Ru(0001) (clean surface), tricarbonyl(trimethylenemethane)ruthenium adsorbed on a full inhibitor layer of acetylacetone (enol) (bound by Hacac → C5H7O2* + ½ H2; 2.5 per nm²), less one molecule per cell,, 1.57 nm² cell by r2SCAN+rVV10 (remark: not checked against measurements; it binds more strongly between the inhibitors) -> energy of molecular adsorption, with negative values meaning bound -0.80 eV
a-InGaZnO4 with an OH site density of 6.9 sites/nm², aniline adsorbed, 1.16 nm² cell by HSE06-D3(BJ)//r2SCAN+rVV10 (remark: not checked against measurements; one patch of a glass that a learned potential made; the slab has a lower form) -> energy of molecular adsorption, with negative values meaning bound -1.20 eV
clean TiN (100) facet, bis(tert-butylimido)bis(dimethylamido)molybdenum adsorbed on a full inhibitor layer of butylphosphonic acid (bound by BuPO3H2 → PC4H10O3* + ½ H2; 5.6 per nm²), less one molecule per cell,, 1.78 nm² cell by optB88-vdW//r2SCAN+rVV10 (remark: not checked against measurements) -> energy of molecular adsorption, with negative values meaning bound -1.06 eV
amorphous Si3N4 film surface with NH2 and NH site densities of 4.3 and 4.3 nm⁻², respectively, triethylaluminium adsorbed, 1.16 nm² cell by HSE06-D3(BJ)//r2SCAN+rVV10 (remark: not checked against measurements; one patch of a glass that a learned potential made; the slab has a lower form) -> energy of molecular adsorption, with negative values meaning bound -1.95 eV
Ge(100)-(2×1), with one H on each dimer atom, (dimethylamino)trimethylsilane adsorbed, 1.28 nm² cell by r2SCAN+rVV10 (remark: not checked against measurements) -> energy of molecular adsorption, with negative values meaning bound -0.46 eV
amorphous HfO2 with 6.7 OH per nm², bis(ethylcyclopentadienyl)ruthenium adsorbed on a full inhibitor layer of butylphosphonic acid (bound by BuPO3H2 + OH* → PC4H10O3* + H2O; 3.3 per nm²), less one molecule per cell,, 1.19 nm² cell by r2SCAN+rVV10 (remark: not checked against measurements; one patch of a glass that a learned potential made) -> energy of molecular adsorption, with negative values meaning bound -1.30 eV
AlN(0001) slab in which three of every four top aluminum atoms carry NH2 and the fourth carries NH3, acetylacetone (enol) adsorbed, 1.00 nm² cell by optB88-vdW//r2SCAN+rVV10 (remark: not checked against measurements; the polar slab has an unscreened field) -> energy of molecular adsorption, with negative values meaning bound -0.71 eV
W(110) (clean surface), (diisopropylamino)silane adsorbed on a full inhibitor layer of (dimethylamino)trimethylsilane (bound by SiMe3(NMe2) → SiC5H14N* + ½ H2; 2.0 per nm²), less one molecule per cell,, 1.48 nm² cell by optB88-vdW//r2SCAN+rVV10 (remark: not checked against measurements) -> energy of molecular adsorption, with negative values meaning bound -3.09 eV
Mo native oxide, modeled as a-MoO3 with 4.1 OH/nm², aniline adsorbed, 1.46 nm² cell by HSE06-D3(BJ)//r2SCAN+rVV10 (remark: not checked against measurements; an electron probably moves on adsorption; one patch of a glass that a learned potential made; the adsorbed molecule is an ion) -> energy of molecular adsorption, with negative values meaning bound -1.36 eV
a-Al2O3 with an OH site density of 7.2 sites/nm², H2O adsorbed on a full inhibitor layer of acetylacetone (enol) (bound by Hacac + OH* → C5H7O2* + H2O; 3.6 per nm²), 1.11 nm² cell by HSE06-D3(BJ)//r2SCAN+rVV10 (remark: r2SCAN+rVV10 missed its lab check on layers' densities and losses; one patch of a glass that a learned potential made; the slab has a lower form) -> energy of molecular adsorption, with negative values meaning bound -0.79 eV
Cu(111) (clean surface), bis(ethylcyclopentadienyl)ruthenium adsorbed on a full inhibitor layer of methanethiol (bound by MeSH → CH3S* + ½ H2; 6.1 per nm²), 1.48 nm² cell by rev-vdW-DF2//r2SCAN+rVV10 (remark: not checked against measurements) -> energy of molecular adsorption, with negative values meaning bound -0.70 eV
Mo(110) (clean surface), tetrakis(ethylmethylamido)hafnium adsorbed, 1.12 nm² cell by rev-vdW-DF2//r2SCAN+rVV10 (remark: this method missed its lab check on desorption; crowded by its periodic images) -> energy of molecular adsorption, with negative values meaning bound -3.18 eV